Simulation summary

formula & symmetry & case & functional & remark & result \\
\hline
surface reaction HI(a) → H(a) + I(a) over Si-terminated NbSi$_2$(10$\bar{1}$2) precovered by Si at 9.8 per nm² & - & cell cross-section 1.53 nm^2 & optB88-vdW//rev-vdW-DF2 & not checked against measurements; an adsorbed state may be short-lived & energy change of the surface reaction, each species adsorbed on its own -1.63 eV \\
Fe(C$_{11}$H$_{16}$N)$_2$(s) & - & molecular crystal structure, sp. gr. P21212, primitive cell containing 2 f.u. & PBE0-D4//rev-vdW-DF2 & the same calculation in rev-vdW-DF2 missed its lab check on differences between like compounds & electronic energy change on sublimation (no vibrational terms) 110.6 kJ/mol; solid-to-gas enthalpy change at 298 K 107.2 kJ/mol; DFT-D4 dispersion term in the electronic sublimation energy 130.5 kJ/mol \\
GaP & - & defect pair of zinc incorporated on the gallium sublattice and oxygen incorporated on the phosphorus sublattice, charge 0, atom: P with 1 Zn at 2.29 Å and 3 Ga at 2.34 to 2.36 Å, 2.3 Å from the defect & PBEsol ΔSCF on r2SCAN geometries & such values missed their lab check, which had only other elements; one k-point can split like atoms by about 0.3 eV & P 2p core-level shift (CLS) referenced to the ideal bulk crystal -0.22 eV \\
cyclo[C(CH$_2$CH$_3$)CH$_2$CH$_2$CH$_2$CH$_2$](ads) on CoSi$_2$(110), Co/Si-terminated & - & - & RPBE//rev-vdW-DF2 & the same calculation in rev-vdW-DF2 missed its lab check & formation energy referenced to gas-phase CH$_4$ and H$_2$ 6.96 eV \\
antiparallel bilayer in AbC AcB stacking made of CdI$_2$-type ZnBr$_2$ lying on HfSe$_2$ & - & stacking sequence read from the bottom up, capital letters denote anions, lattice-matched by strain & HSE06-D3(BJ) on r2SCAN+rVV10 geometries & not checked against measurements & electrostatic potential step Δφ across the slab (vacuum above minus below) 80.6 mV \\
ordered Hf$_{0.5}$Zr$_{0.5}$O$_2$ & P$\bar{1}$, no. 2 & zinc incorporated on the hafnium sublattice, ordered phase of the alloy & DD-RSH-CAM & this charge state isn't settled & d$_{NN}$(Zn–O) at q = +1 2.00 Å; Zn off-site displacement, q = +1 0.55 Å; d$_{NN}$(Zn–O) at q = 0 2.00 Å; Zn off-site displacement, q = 0 0.20 Å; d$_{NN}$(Zn–O) at q = -2 2.01 Å; Zn off-site displacement, q = -2 0.14 Å \\
amorphous ternary oxide containing indium and gallium in a mole ratio of 3 to 1 & - & O atom (bonded to 1 In and 2 Ga; 3.88 Å from the defect) at an O vacancy holding one H (charge +1; as H on metal; the missing O was bonded to 3 In and 1 Ga; nearest metals Ga at 1.8 Å, In at 2.2 Å, In at 2.3 Å, In at 2.8 Å and Ga at 3.4 Å) & r²SCAN & not checked against measurements; a learned potential made the glass; without the cell's charged background, about 0.2 eV higher per unit of positive charge; with the core hole its sign may differ & ΔE$_B$(O 1s, initial state) with respect to the pristine-film O average 0.55 eV; O 1s BE shift (initial state only, same atom, defective minus pristine) 0.12 eV \\
gaseous CoCp(NCMe) & - & name: (acetonitrile)(cyclopentadienyl)cobalt & ωB97M-V without VV10//ωB97X-D3(BJ) & not checked against measurements; a ground state's spin is unsure & average static electronic dipole polarizability 16.7 Å³ \\